We ran RPBE on the Y adatom on Al/Y-terminated C15 Al2Y(111) (most stable bulk-truncated termination) (remark: not checked against measurements; uses lower magnetic states in which it wasn't relaxed; this ideal face wouldn't be stable in equilibrium) and found that its effective formation energy for the stoichiometric composition of the bulk at 300 °C, relative to that bulk is 1.56 eV.
When Re vacancy in Re2Al (space group I4/mmm) is calculated with GGA-PBEsol (remark: the same calculation in r2SCAN missed its lab check on diffusion in compounds), the effective formation energy at 300 °C and exact stoichiometry is 2.74 eV.
When the Si adatom on Hf/Si-terminated C49 HfSi2(001) (ideal cut) is calculated with GGA-PBEsol (remark: not checked against measurements; this ideal face wouldn't be stable in equilibrium), the effective formation energy for the stoichiometric composition of the bulk at 300 °C, relative to that bulk is -0.52 eV.
When Al vacancy in ZrAl (space group Cmcm) is calculated with RPBE (remark: the same calculation in r2SCAN missed its lab check on diffusion in compounds), the effective formation energy at 300 °C and exact stoichiometry is 1.99 eV.